Simulation summary

With HSE06-D3(BJ) on r2SCAN+rVV10 geometries, we obtain for a lone C atom on free-standing graphene with a 90°-rotated C-C bond (Stone-Wales defect) (remark: r2SCAN+rVV10 missed the one such barrier measured; bonds of the sheet break open; only between two bound sites, not for getting free; leaving the opening costs more; changing places with one of the sheet's atoms may be far easier; partly strain, at r2SCAN+rVV10's lattice constant) a penetration barrier relative to the lowest-energy binding site of 3.43 eV.
With HSE06, we obtain for a germanium vacancy (V_Ge) near the interface of SiO₂ with (001)-oriented Si₀.₅Ge₀.₅ biaxially strained to match silicon (9.1 Å from interface 2 on the Si₀.₅Ge₀.₅ side, at a site with 2 Ge and 2 Si nearest neighbours) (remark: one site in one model; one charge is only metastable; a nearby site is lower; a lower state of another sort isn't counted; not converged with the cell's size; this method missed its lab check) a (-2/-3) charge transition level above the VBM of Si₀.₅Ge₀.₅ of 1.00 eV, a thermodynamic transition level (-2/-3), energy below the conduction band edge of Si₀.₅Ge₀.₅ of -0.27 eV, a (-2/-3) charge transition level above the VBM of amorphous SiO₂ of 5.71 eV and a separation between the amorphous SiO₂ conduction-band edge and the -2/-3 trap level, EC − Et of 1.77 eV.
Calculations on rock-salt BaO with 1 Ca for Ba in 16 formula units (stress-free, space group R3m, pseudocubic axes a ≤ b ≤ c) with PBEsol (remark: not checked against measurements; includes local shifts around the defects) yield an average a-axis polar displacement of barium atoms of 0.048 Å, a mean polar displacement Δ_Ba along b of 0.048 Å and an avg. Ba polar shift ∥ c of 0.048 Å.
Calculations on AlN(0001), with OH on three in four of the top Al atoms and H2O on the rest, after adsorbing 6.0 HF per nm² (1.00 nm² cell) with r2SCAN+rVV10 (remark: a rebuilt layer, which a real surface needn't reach; the polar slab has an unscreened field; the starting surface has a lower form) yield a q_F from Bader charge analysis, averaged over added F with 1 Al in the first coordination shell of -0.89 e and an average F–Al distance for added F with 1 bonded Al neighbours of 1.694 Å.
Calculations on a Ga atom (neighbours O at 1.81, 1.84 and 1.94 Å; H at 1.58 Å; nearest metal Ga at 2.85 Å; 1.58 Å from the defect) at an O vacancy holding one H (charge -1; as H on metal; the missing O was bonded to 2 Ga and 1 Zn; nearest metals Zn at 1.8 Å, Ga at 1.9 Å, Ga at 2.1 Å, Zn at 2.7 Å and Ga at 3.4 Å) in amorphous Ga-Zn oxide (Ga:Zn = 1:2) with HSE06 ΔSCF on r2SCAN geometries (remark: not checked against measurements; a learned potential made the glass; metals trap two of the electrons, and in HSE06 such forms are almost never as stable as charge +1; without the cell's charged background, about 0.2 eV higher per unit of positive charge) yield a Ga 2p binding energy relative to the average for gallium in the defect-free film of -0.21 eV.
With PBEsol on rescaled r2SCAN geometries, we obtain for an extra O atom in amorphous TiB2 (in one cell, at the most stable site, with nearby atoms B 1.47, Ti 1.96, Ti 1.97, Ti 2.04 Å away, without zero-point energy) (remark: not checked against measurements; a learned potential made the glass) a dissolution energy per atom from gaseous triplet O₂ at the most stable site of -3.44 eV.
With r2SCAN+rVV10, we obtain for the reaction SiCl3* + H* → SiCl2* + HCl(g) (elimination from an adsorbed fragment; the group's Cl leaves with the other site's H) at two neighbouring atoms of a step's edge (Si-SiCl3 and Si-H) on 2×1-reconstructed Si(001) with unrebonded SB steps, otherwise H-terminated (in-plane supercell area 4.73 nm²) a zero-point correction to the activation barrier of -0.15 eV.
With r2SCAN, we obtain for vacancy-mediated Re diffusion in Ti₂CN (I4₁/amd) (ordered alloy, substitutional on the Ti site, paired with a Ti vacancy) a net atomic charge of Re from Bader analysis, lowest-energy state of 1.43 e, a μ(Re) in the lowest-energy state of 0 μ_B, a ground-state relaxation volume of -2.1 Å3, a shortest Re-C distance in the lowest-energy state of 1.95 Å and a shortest Re-N distance in the lowest-energy state of 2.15 Å.
Calculations on [Fe(C₇H₆N₂)(H₂O)₅]³⁺(aq) (octahedral, sextet, ligand bound by 1 ring N, protonated at ring N; ligand, in any protonation state: benzimidazole) with ωB97M-V/SMD//B3LYP-D4 with no outer waters yield a HOMO level of -9.277 eV, a LUMO level (possibly a diffuse orbital) of -2.613 eV and a dipole moment about the center of mass of 22.07 D.
With rev-vdW-DF2, we obtain for an ordered monolayer of the carboxylic acid C12H24O3 (R-COOH → RCOO* + ½ H2, R = 11-hydroxyundecyl) on adsorbate-free Co(0001) surface (areal density 4.76 nm⁻², 1-molecule supercell) (remark: this kind of calculation missed its lab check; such changes were mostly too negative) a change in work function after coating (Δφ) of -2.22 eV.
Calculations on the band of the Hf-O stretch of O bonded to Hf and Mo (mixed with the Mo-O stretch of OH bonded to Hf and Mo; Hf-O stretch of OH bonded to Hf and Mo; the higher in wavenumber of 2 such; one mode per cell) at the reacting site after the step O-H* + MoO2Cl2 → O-MoO2Cl* + HCl on a-HfO₂ (6.7 OH/nm²) (1.2 nm² per periodic cell) with PBEsol (remark: not checked against measurements; one small patch, and a learned potential made the glass; the product may have lower forms) yield an IR intensity per cell with the field normal to the surface of 0.3 km/mol.
Calculations on gaseous Ga(O)H (name: hydridooxogallium) with G0W0@ωB97X-D3(BJ)//ωB97X-D3(BJ) (remark: not checked against measurements) yield an ionization energy of occupied level 2, counted from the highest, degenerate levels grouped of 11.6 eV, an ionization energy of occupied level 3, counted from the highest, degenerate levels grouped of 15.6 eV, an ionization energy of occupied level 4, counted from the highest, degenerate levels grouped of 25.5 eV, an ionization energy of occupied level 5, counted from the highest, degenerate levels grouped of 27.7 eV and an ionization energy of occupied level 6, counted from the highest, degenerate levels grouped of 28.7 eV.